intermetallic Na2TlBi (space group #225)
functional: r2SCAN+rVV10
net moment: 0.00 μB/atom

PtSbP (space group #198)
functional: r2SCANh
volume: 18.9 Å³/atom

Sr5Ta4O15 (strontium tantalum oxide) (space group #164)
functional: r2SCAN+rVV10
volume: 13.2 Å³/atom

Cs2PtIr2Te6 (cesium platinum iridium telluride) (space group #162)
functional: r2SCAN+rVV10
net moment: 0.00 μB/atom

Zn2GeSiAs4 (space group Pc), (210) surface
functional: r2SCAN
surface energy: 0.65 J/m2

RhIrWO6 (space group P321)
functional: Meep, on r2SCAN+U with the gap of HSE06
wire-grid extinction ratio at 365 nm: 31.8 dB
wire-grid transmittance at 365 nm: 64 %

Sr3LaCu2Al2O10 (space group #4), (100)-oriented surface
functional: r2SCAN
work function: 4.71 eV

KB15N15(N3) (space group Pm)
functional: r2SCAN+rVV10
energy of formation: -1.25 eV/atom

Ba7Cd2Zn4Hf4O21 (space group C2/m)
functional: r2SCAN
net moment: 0.00 μB/atom

Zn3Si2O7 (space group #4), (10-2)-oriented surface
functional: r2SCAN
ionization energy: 6.88 eV

K2BaS2 (potassium barium sulfide) (space group #164)
functional: Meep, on r2SCAN with the gap of HSE06
wire-grid extinction ratio at 193 nm: 21.4 dB
wire-grid transmittance at 193 nm: 36 %

Na5Cu7O6 (sodium copper oxide) (space group #71), temperature: 300
functional: HSE06
lattice thermal conductivity along c at 300 K by the Boltzmann equation in HSE06: 1.90 W/(m K)

Sr2ZnSbO6 (space group #225)
functional: r2SCAN
root-mean-square Fermi velocity: 2.57 10⁵ m/s
plasma frequency along a: 2.46 eV
plasma frequency along b: 2.46 eV
plasma frequency along c: 2.46 eV

ZnAl2GeSb4 (space group #121), temperature: 300, mass of: Zn, mass: 200.6
functional: Boltzmann equation in r2SCAN, with Zn's mass set to 200.6
share of the lattice thermal conductivity that is tunnelling between modes at 300 K by the Boltzmann equation in r2SCAN, with one element's mass changed: 0.54 %
share of the heat-carrying phonons' scattering that is by four-phonon collisions at 300 K by the Boltzmann equation in r2SCAN, with one element's mass changed: 13.0 %
free path beyond which half of the heat is carried at 300 K by the Boltzmann equation in r2SCAN, with one element's mass changed: 299.0 nm
lattice thermal conductivity along a at 300 K by the Boltzmann equation in r2SCAN, with one element's mass changed: 11.22 W/(m K)
lattice thermal conductivity along b at 300 K by the Boltzmann equation in r2SCAN, with one element's mass changed: 11.22 W/(m K)
lattice thermal conductivity along c at 300 K by the Boltzmann equation in r2SCAN, with one element's mass changed: 9.81 W/(m K)

La9Bi7O16Se8 (space group #38)
functional: HSE06
theoretical band gap with spin-orbit coupling: 2.57 eV
density: 7.66 g/cm³
energy above competing phases: 3 meV/atom

As2Te2Se (space group #166)
functional: HSE06+D3
theoretical least direct gap: 0.70 eV
theoretical band gap with spin-orbit coupling: 0.38 eV
density: 6.52 g/cm³
energy above competing phases: -7 meV/atom
lab value: As2Te2Se (amorphous): optical gap 0.83 eV (298 K, glass; edge at 15% transmission, 0.178 cm thick (absorption about 8 cm-1), optical transmission)